{"compound": "amorphous In-Ga-Zn oxide (In:Ga:Zn = 2:3:1)", "system": "O atom (bonded to 1 In and 2 Ga at 1.83 to 2.13 Å) (the lower in coupling of 2 such), defect-free, quenched sample 7", "method": "r2SCAN with semicore states", "remark": "such values missed their lab check; a learned potential made the glass", "¹⁷O quadrupolar coupling constant C_Q [MHz]": 4.57}
{"compound": "Ge adatom on bare GaN(10-10)", "method": "r2SCAN+rVV10", "remark": "a lower site may have been missed; the adatom is metastable, as it's lower once it enters or rearranges the surface", "nearest-neighbor N distance at the lowest-energy site [angstrom]": 1.96, "height above the topmost atom of the clean surface at the most stable adsorption site [angstrom]": 1.73, "net Bader charge at the lowest-energy adsorption site [e]": 0.50, "abs(μ_spin) on the adatom (Hirshfeld, lowest site) [μB]": 0.00}
{"compound": "Cu(iPr-amd) adsorbed on Al/Cu-terminated θ-CuAl2(101)", "system": "iPr-amd: N,N'-diisopropylacetamidinate", "method": "r2SCAN+rVV10//rev-vdW-DF2", "remark": "the same calculation in rev-vdW-DF2 missed its lab check", "E_ads (negative if bound) [eV]": -5.14, "formation energy relative to Cu(s), CH₄(g), NH₃(g) and H₂(g) [eV]": 5.75}
{"compound": "gaseous RhCp(CO)(PF3)", "system": "name: carbonyl(cyclopentadienyl)(trifluorophosphine)rhodium", "method": "binary-encounter-Bethe (BEB) theory on G0W0 levels//ωB97X-D3(BJ)", "remark": "not checked against measurements", "Maxwellian-averaged ionization rate coefficient at an electron temperature of 2 eV [m³/s]": 1e-15, "Maxwellian-averaged ionization rate coefficient at an electron temperature of 3 eV [m³/s]": 6.4e-15, "Maxwellian-averaged ionization rate coefficient at an electron temperature of 5 eV [m³/s]": 3.6e-14, "Maxwellian-averaged ionization rate coefficient at an electron temperature of 10 eV [m³/s]": 1.8e-13}